First-principles data

formula & space group & method & result \\
\hline
Rb$_{2}$LiCu$_{3}$F$_{12}$ & R$\bar{3}$m, no. 166 & r²SCAN & electron effective mass in the ab plane 10 mₑ \\
Hf$_{6}$Ga$_{2}$B & P$\bar{6}$2m, no. 189 & r²SCAN & average interband ε₂ between 800 and 2500 nm 22 \\